Compound, Symmetry, System, Theory, Computed band gap [eV]
Li2BaSiTe4, "I-42m, No. 121", -, HSE06 hybrid DFT, 1.4
Sr2Zn3As2O2, "I4/mmm, No. 139", -, DFT (PBEsol), 0.6
GeAsF5, "P1, No. 1", -, evGW@r²SCAN, 7.6
(001)-oriented Ba2Mg2ScBi4 surface, "C2/m, No. 12", 7.2 Å thick, r2SCAN meta-GGA, 0.0